Simulation summary

Calculations on Zr(NEtMe)4 adsorbed on fluorinated β-Ga2O3(010), with 2.9 terminal F and 8.7 bridging F per nm² (non-dissociative adsorption, θ = 0.49 nm⁻²) with r2SCAN+rVV10 (remark: the surface is metastable, as it has a lower form; a bond of the surface opens) yield a length of the shortest adsorbate-to-surface Zr-F bond of 2.14 Å, a length of the shortest adsorbate-to-surface N-Ga bond of 2.02 Å, a largest change in Zr-N bond length on adsorption of 0.257 Å, a largest change in C-N bond length on adsorption of 0.064 Å and a largest change in C-H bond length on adsorption of -0.021 Å.